Simulation summary

OFR2 gives AuCu4Pd3Sn4 (I4mm, No. 107) (remark: doubtful: it includes the strain energy of another functional's geometry) an energy relative to the composition-weighted average of PdCuSn and AuCuSn in their P4/nmm forms of 4.494 meV/atom.